First-principles data

Na3As-type trirubidium antimonide | r2SCAN with independent particles and r2SCAN's gap, where absorption reaches 1 per μm (remark: by direct transitions alone, 0.27 eV above the indirect gap) | photon energy at which absorption reaches 1 per μm: 0.72 eV
BeNaSb in P6$_{3}$/mmc | G₀W₀@r2SCAN | least direct gap by G0W0 from r2SCAN: 2.41 eV | excess of the least direct gap over the band gap by G0W0 from r2SCAN: 0.59 eV
chalcopyrite cadmium germanium diphosphide | HSE | calculated band gap: 1.7 eV [observed: band gap 1.8 eV (77 K, direct, E parallel c, photoluminescence)]
As$_{4}$IKO$_{6}$ in P6/mmm | HSE | calculated least direct gap: 4.09 eV
B$_{3}$Li in P4$_{2}$/mmc | r²SCAN | magnetic moment: 0.0 μB/atom
cubic lanthanum dihydride | r2SCAN+rVV10 | density: 5.20 g/cm³ | energy above competing phases: -16 meV/atom | cohesive energy: 3.72 eV/atom | states at Fermi level: 0.30 per eV per atom [observed: density 5.14 g/cm³ (fcc)]
AlSi$_{2}$Tc$_{2}$ in I4/mmm | isotropic Eliashberg theory in r2SCAN | superconducting temperature by isotropic Eliashberg theory in r2SCAN: 6.8 K
SnF2 in C2/c | the Bethe-Salpeter equation (on r2SCAN's bands) | binding energy of the lowest singlet exciton by the Bethe-Salpeter equation: 0.731 eV | height of the first bright exciton above the lowest singlet: 0.000 meV | separation of the lowest singlet from the first that isn't dark: 0.000 meV | total oscillator strength of the first bright exciton: 5.78 per nm³ | best-polarised oscillator strength of the first bright exciton: 17.4 per nm³ | height of the lowest singlet exciton above the lowest triplet: 855.6 meV
Li$_{4}$Ni$_{3}$Zn$_{3}$ in P4/mmm | r²SCAN (remark: the magnetic order is undecided) | magnetic moment: 0.0 μB/atom
rhombohedral Bi2TeSeS in #160 | r2SCAN+rVV10 | magnetic moment: 0.0 μB/atom
IrLi in P6$_{3}$/mmc | r²SCAN | resistivity at 300 K: 11 μΩ cm
HgIK in P4/nmm | the Bethe-Salpeter equation (on r2SCAN's bands) | binding energy of the lowest singlet exciton by the Bethe-Salpeter equation: 1.229 eV | height of the first bright exciton above the lowest singlet: 0.000 meV | total oscillator strength of the first bright exciton: 4.22 per nm³ | height of the lowest singlet exciton above the lowest triplet: 996.4 meV
BKS$_{3}$Tl$_{2}$ in Cm | r²SCAN | density: 4.87 g/cm³ | energy above competing phases: 44 meV/atom | cohesive energy: 3.59 eV/atom
Be$_{3}$MoPd$_{2}$Ru$_{2}$ in P4/mmm | r²SCAN | formation energy: -0.4 eV/atom
Rb2ZrOCl4 in P4/mmm | r2SCAN+rVV10 | magnetic moment: 0.0 μB/atom
Li2MgIn2 in P4/mbm | r²SCAN | formation energy: -0.2 eV/atom